Computed values

Crystal; Space group; Theory; Remark; Result
Ni6FeIr; P-3m1; MACE-MPA-0 (machine-learned potential); -; volume 12 Å³ per atom
CsHfCl3; P63/mmc; HSE06; doubtful: it includes the strain energy of another functional's geometry; formation energy -1.6 eV per atom
ZnCu2SiTe3S; Pc; mBJ; -; "onset of strong absorption (10 per μm) 2.205 eV; reflectance at 589 nm 30.32 %; refractive index at 589 nm 3.412; extinction coefficient at 589 nm 0.344; refractive index at 193 nm 1.893; extinction coefficient at 193 nm 2.044"
AgCuIn2S4; C2; HSE06; doubtful: it includes the strain energy of another functional's geometry; energy relative to the I-42m order -0.865 meV/atom